Computed values

1. SrCo2(PO4)2 [P-1]: r²SCAN+U electron effective mass for density of states calculations 20 m0, 300 K effective density of conduction-band states NC 2.3e+21 cm^-3, CB1–CB2 separation within the CBM spin channel 0.06 eV, spin splitting between the conduction band edges 0.37 eV, valence band DOS mass 16 m0, effective valence band density of states (300 K) 1.6e+21 cm^-3
2. K2Zn2Si8O19 [C2]: HSE computed direct band gap 6.36 eV, computed band gap including spin-orbit coupling 6.21 eV